Calculated properties

HISS gives the H-decorated V_As near the interface between Al₂O₃ and cation-terminated In₀.₅Ga₀.₅As(001) (7.9 Å into the In₀.₅Ga₀.₅As from interface 1, its upper cation-terminated (001) face against Al₂O₃) (remark: one site in one model; shallow levels aren't counted) an energetically favoured charge state with E_F at the top of the In₀.₅Ga₀.₅As valence band of 2 e and a stable charge q at the In₀.₅Ga₀.₅As conduction-band edge Fermi level position of 0.00 e.